First-principles data

With r2SCAN on HSE06 geometries, we obtain for Br on the O site (BrO) in monoclinic HfO2 (charge +2, spin 1/2, on the O site with 3 Hf at a mean 2.08 Å, about C1 symmetry, nucleus: Hf with 7 O at 2.06 to 2.31 Å and 1 Br at 2.86 Å, 2.17 Å from the atom with the most spin) (remark: this charge is never the stable one; the isotropic part lacks core polarization) a ¹⁷⁷Hf Fermi contact hyperfine interaction of -10.7 MHz and an axial part (A∥ − A_iso)/2 of the ¹⁷⁷Hf hyperfine tensor of -0.43 MHz.
Calculations on the N-La pair (NO–LaZr) in ordered Hf0.5Zr0.5O2 in Pc (polar orthorhombic phase, Hf and Zr in alternate (001) planes, charge +1, spin 1/2, on the O site with 2 Hf and 2 Zr at a mean 2.19 Å, about C1 symmetry, nucleus: Hf with 7 O at 1.99 to 2.45 Å and 1 N at 2.14 Å, 2.14 Å from the atom with the most spin) with r2SCAN on HSE06 geometries (remark: the isotropic part lacks core polarization) yield a ¹⁷⁷Hf Fermi contact hyperfine interaction of -18.5 MHz and an axial part (A∥ − A_iso)/2 of the ¹⁷⁷Hf hyperfine tensor of -0.41 MHz.